Formula, Space group, Case, Method, Remark, Result
B1 CeN, -, "N-site P (P(N)), 25% P", PBEsol, doubtful, total spin moment per cell 0.838 Bohr magnetons
AgCsS3, "C2/c, no. 15", "S-site Sb (Sb(S)) (6-fold site), 1 in 24", r2SCAN+D4, -, total spin moment per cell 1 Bohr magnetons; largest local magnetic moment (spin contribution) 0.267 Bohr magnetons
MnFrSb, "P4/nmm, no. 129", "Sb-site P (P(Sb)), 1 in 8", r2SCAN+rVV10, -, total spin moment per cell 0.000 Bohr magnetons; largest local magnetic moment (spin contribution) 4.369 Bohr magnetons
ScGe2TaO8, I-4m2, "Cl substituting for O (site 1 of 2), 1 in 32", PBEsol, -, total spin moment per cell 1 Bohr magnetons; largest local magnetic moment (spin contribution) 0.124 Bohr magnetons
BaLaNiRuO6, I-4, "Cr substituting for Ru, 1 in 4", r²SCAN, -, total spin moment per cell 18 Bohr magnetons; largest local magnetic moment (spin contribution) 1.770 Bohr magnetons
NiPtFe2, "I4/mmm, no. 139", "neutral Pt monovacancy (V(Pt)), 32-atom cell", PBEsol, doubtful, total spin moment per cell 50.81 Bohr magnetons
scheelite VScO4, -, "Sc-site Zn (Zn(Sc)), 1 in 10", BEEF-vdW, doubtful, total spin moment per cell 0.007 Bohr magnetons; largest local magnetic moment (spin contribution) 0.000 Bohr magnetons
GaAl4N5, Cm, "neutral F interstitial, 50-atom cell", MS0, doubtful, total spin moment per cell 1 Bohr magnetons